DFT results

- amorphous InGaZnO4 of low density (4.75 g/cm³), In atom (bonded to 5 O; to 6 O without the defect; 2.45 Å from the defect) at an O vacancy (charge 0; the missing O was bonded to 2 In and 1 Zn; nearest metals Zn at 1.6 Å, In at 1.9 Å, In at 2.5 Å, Ga at 3.0 Å and Ga at 3.5 Å): LAK on r²SCAN geometries (remark: such values missed their lab check, which had only other elements; a learned potential made the glass) C_Q(¹¹⁵In) 116 MHz